Computed values

In the lab, unstrained FePt (chemically ordered) shows an ordered moment of 2.8 μB (for Fe, neutron diffraction). Within PBE, FePt (Pm-3m) (on the lattice of FeCo) is found to have a density of states within about 0.2 eV of the Fermi level of 1.304 states/eV per atom, a mean Fermi velocity of 3.811 10⁵ m/s, a spin polarisation near the Fermi level of -42.25 % and a largest spin moment on one atom of 2.441 μB.

Within revTPSS, Ti₆IrCu (Pm3̄, no. 200) is found to have a density of states within about 0.2 eV of the Fermi level of 1.328 states/eV per atom.

Within LDA, Sb (Pm-3m) (at 2 GPa) is found to have a density of states within about 0.2 eV of the Fermi level of 0.455 states/eV per atom and a mean Fermi velocity of 16.49 10⁵ m/s.

AgBSi (P63/mmc) (at 10 GPa) was studied in PBEsol, where its density of states within about 0.2 eV of the Fermi level equals 0.144 states/eV per atom.

delta′-NbN was studied in PBE, where its density of states within about 0.2 eV of the Fermi level equals 0.205 states/eV per atom and its mean Fermi velocity equals 4.462 10⁵ m/s.

Within TPSS, α-Zr is found to have a density of states within about 0.2 eV of the Fermi level of 0.983 states/eV per atom.

TlAl (Cmmm) was studied in PBE, where its density of states within about 0.2 eV of the Fermi level equals 0.449 states/eV per atom and its mean Fermi velocity equals 13.54 10⁵ m/s.

TaGe (Fm3̄m, no. 225) (in the unit cell of HfGe) was studied in PBEsol, where its density of states within about 0.2 eV of the Fermi level equals 0.677 states/eV per atom, its shear modulus (Hill average) equals 51.09 GPa, its Young's modulus (Hill average) equals 131.9 GPa, its elastic constant C11 equals 256.4 GPa, its elastic constant C12 equals 29.17 GPa and its elastic constant C44 equals 27.93 GPa.